Simulation summary

| formula | space group | system | functional | result |
|---|---|---|---|---|
| bixbyite In2O3 | Ia-3 | Ge on In's site next to N on O's site, charge +3, C1 symmetry | DFT-r2SCAN | bond length N-O (at the defect) 1.358 Å; net spin moment 1 μB |
| hexagonal lanthanum oxide | - | N-Al pair ($\mathrm{N_{O}}$–$\mathrm{Al_{La}}$), charge +2, at a 4-fold site of O, C1 symmetry | PBEsol at r²SCAN's lattice | bond length N-O (at the defect) 1.371 Å; mean distance from Al to 3 O neighbours (for the defect's Al) 1.800 Å |